Calculated properties

Bi2SSe2 [C2/m] by r2SCAN+D3(BJ) (remark: without LO-TO splitting) → highest phonon wavenumber at q = 0 (without LO–TO splitting) 250 cm-1
platinum monosulfide [P42/mmc], uniaxially strained by -1.5% along [100], zero transverse strain by CHGNet 0.3.0 (machine-learned potential) (remark: without LO-TO splitting) → highest phonon wavenumber at q = 0 (without LO–TO splitting) 256 cm-1
Ga4B2As3Sb3 [P3m1], +1.5% biaxial strain in the (0001) plane, other dimensions held by DFT (r2SCAN) (remark: without LO-TO splitting) → highest phonon wavenumber at q = 0 (without LO–TO splitting) 625 cm-1
K2SICl3Br2 [Fmm2] by DFT (PBEsol) (remark: without LO-TO splitting) → highest phonon wavenumber at q = 0 (without LO–TO splitting) 329 cm-1
Y-Mn-Cu compound YMn2Cu [R3m], keeping the YMn2Zn lattice by MACE-MPA-0 (machine-learned potential) (remark: without LO-TO splitting) → highest phonon wavenumber at q = 0 (without LO–TO splitting) 221 cm-1
NaGaAs (sodium gallium arsenide) [C2/m], 3 GPa by hybrid DFT (HSE06) (remark: without LO-TO splitting) → highest phonon wavenumber at q = 0 (without LO–TO splitting) 281 cm-1
Cs2Li4AsSb [Pmm2] by r2SCAN+D4 (remark: without LO-TO splitting) → highest phonon wavenumber at q = 0 (without LO–TO splitting) 440 cm-1
shirokshinite (K0.5Na0.5MgSi2O5F), uniaxial strain ε = -3% along [100] by DFT (r2SCAN) (remark: without LO-TO splitting) → highest phonon wavenumber at q = 0 (without LO–TO splitting) 1155 cm-1